Simulation summary

| Compound | System | Functional | Remark | Result |
|---|---|---|---|---|
| low quartz (silica) | Ir interstitial, charge -1, atom: O with 2 Si at 1.77 Å and 1 Ir at 2.05 Å, 2.0 Å from the defect | r2SCAN meta-GGA | - | ground-state partial charge on oxygen from Bader analysis -1.39 e; change in O Bader charge relative to the perfect crystal 0.23 e |
| hydroxyl-covered (0001) face of alpha-Al$_2$O$_3$ bearing 15.3 bridged OH groups per square nanometre | surface O atom (bonded to 2 Al, and to Hf of the adsorbate; accepting an H bond from O; 0.1 Å above the adsorbate-free surface's top heavy atom) beside the adsorbed product of the step O-H* + Hf(MeCp)2Me(OMe) → O-Hf(MeCp)2(OMe)* + CH4, 0.73 nm⁻² coverage | r2SCAN on r2SCAN+rVV10 geometries | the product may have lower forms | initial-state Bader charge of O (no core hole) -1.50 e; Bader atomic charge q(O) in the core-hole final state, hole charge counted -0.88 e |
| monoclinic hafnia | S on the O site, charge +2, on the O site with 3 Hf at 2.04 to 2.14 Å, atom: O with 1 S at 1.72 Å and 3 Hf at 2.15 to 2.27 Å, 1.7 Å from the defect | r2SCAN meta-GGA | - | ground-state partial charge on oxygen from Bader analysis -1.18 e; change in O Bader charge relative to the perfect crystal 0.11 e |